Calculated properties

## Cu₃Pd₂La₂ [C2/m]
r2SCAN results
interband ε2 (3 eV): 12
interband ε2 (5 eV): 6.1

## Fe₃Sc₂Ge [P6₃/mmc]
r2SCAN results
interband ε2 (0.5 eV): 37
interband ε2 (0.75 eV): 52
interband ε2 (1 eV): 47
interband ε2 (1.25 eV): 37
interband ε2 (1.5 eV): 32
interband ε2 (2 eV): 23

## Rh₂Ti [Cmmm]
r2SCAN results
interband ε2 (0.5 eV): 63
interband ε2 (0.75 eV): 37
interband ε2 (1 eV): 33
interband ε2 (1.25 eV): 33
interband ε2 (1.5 eV): 47
interband ε2 (2 eV): 38

## In₂CuSbO₆ [R3]
r2SCAN results
interband ε2 (0.5 eV): 7.7
interband ε2 (0.75 eV): 2.6
interband ε2 (1 eV): 1.9
interband ε2 (1.25 eV): 1.6
interband ε2 (1.5 eV): 1.2
interband ε2 (2 eV): 0.78

## In₃Au₂PtScY₂ [Amm2]
r2SCAN results
interband ε2 (0.5 eV): 17
interband ε2 (0.75 eV): 18
interband ε2 (1 eV): 32
interband ε2 (1.25 eV): 24
interband ε2 (1.5 eV): 24
interband ε2 (2 eV): 21

## Sn₂Ni₃As₂ [R3̄m]
r2SCAN results
interband ε2 (3 eV): 17
interband ε2 (5 eV): 9.9

## Ca2Ag3AuAl4 [P-4m2]
r2SCAN results
interband ε2 (0.5 eV): 111
interband ε2 (0.75 eV): 49
interband ε2 (1 eV): 26
interband ε2 (1.25 eV): 19
interband ε2 (1.5 eV): 14
interband ε2 (2 eV): 14

## Rh₃V₂Mg [P4/mmm]
r2SCAN results
interband ε2 (3 eV): 22
interband ε2 (5 eV): 8.8

## Ga₂Pd₈B [C2/m]
r2SCAN results
interband ε2 (0.5 eV): 91
interband ε2 (0.75 eV): 50
interband ε2 (1 eV): 31
interband ε2 (1.25 eV): 24
interband ε2 (1.5 eV): 22
interband ε2 (2 eV): 19

## hcp Pd [P63/mmc]
r2SCAN results
interband ε2 (3 eV): 11
interband ε2 (5 eV): 5.4

## Al₂Sr₃Si₄ [C2/m]
r2SCAN results
interband ε2 (0.5 eV): 28
interband ε2 (0.75 eV): 32
interband ε2 (1 eV): 23
interband ε2 (1.25 eV): 11
interband ε2 (1.5 eV): 7.7
interband ε2 (2 eV): 5.9

## Ca2Ir2Ga3Al [Cm]
r2SCAN results
interband ε2 (0.5 eV): 45
interband ε2 (0.75 eV): 28
interband ε2 (1 eV): 27
interband ε2 (1.25 eV): 22
interband ε2 (1.5 eV): 21
interband ε2 (2 eV): 11

## AgGaSn [P4/nmm]
r2SCAN results
interband ε2 (0.5 eV): 79
interband ε2 (0.75 eV): 77
interband ε2 (1 eV): 78
interband ε2 (1.25 eV): 51
interband ε2 (1.5 eV): 34
interband ε2 (2 eV): 22

## Cu₂CaSi₂ [I4/mmm]
r2SCAN results
interband ε2 (0.5 eV): 20
interband ε2 (0.75 eV): 24
interband ε2 (1 eV): 16
interband ε2 (1.25 eV): 12
interband ε2 (1.5 eV): 9.5
interband ε2 (2 eV): 6.7

## IrLa₄S₃ [Cmmm]
r²SCAN+rVV10 results
interband ε2 (0.5 eV): 33
interband ε2 (0.75 eV): 21
interband ε2 (1 eV): 11
interband ε2 (1.25 eV): 7.1
interband ε2 (1.5 eV): 5.4
interband ε2 (2 eV): 3.8

## Ir₃ScLa₂Ge₄ [P4̄m2]
r2SCAN results
interband ε2 (0.5 eV): 62
interband ε2 (0.75 eV): 41
interband ε2 (1 eV): 27
interband ε2 (1.25 eV): 18
interband ε2 (1.5 eV): 16
interband ε2 (2 eV): 13

## Hf₄C₃N [R3̄m]
r2SCAN results
interband ε2 (3 eV): 9.5
interband ε2 (5 eV): 8.2

## IrRu [Pmma]
r2SCAN results
interband ε2 (0.5 eV): 64
interband ε2 (0.75 eV): 45
interband ε2 (1 eV): 37
interband ε2 (1.25 eV): 42
interband ε2 (1.5 eV): 38
interband ε2 (2 eV): 38

## Zn₃Ag₂Eu [P6/mmm]
r2SCAN results
interband ε2 (0.5 eV): 97
interband ε2 (0.75 eV): 58
interband ε2 (1 eV): 31
interband ε2 (1.25 eV): 21
interband ε2 (1.5 eV): 15
interband ε2 (2 eV): 11

## Re₄ThP₂ [Cmmm]
r2SCAN results
interband ε2 (0.5 eV): 17
interband ε2 (0.75 eV): 18
interband ε2 (1 eV): 13
interband ε2 (1.25 eV): 14
interband ε2 (1.5 eV): 15
interband ε2 (2 eV): 22

## GaNiFe₂ [I4/mmm]
r2SCAN results
interband ε2 (3 eV): 10
interband ε2 (5 eV): 6.7

## Sr2Pd3InSb4 [P-4m2]
r²SCAN+rVV10 results
interband ε2 (3 eV): 12
interband ε2 (5 eV): 7.5

## Al₂Mg₃Ca [C2/m]
r2SCAN results
interband ε2 (3 eV): 9.1
interband ε2 (5 eV): 2.4

## La6SnP2Se3 [C2/m]
r²SCAN+rVV10 results
interband ε2 (0.5 eV): 10
interband ε2 (0.75 eV): 4.8
interband ε2 (1 eV): 4.6
interband ε2 (1.25 eV): 5.9
interband ε2 (1.5 eV): 6.5
interband ε2 (2 eV): 4.4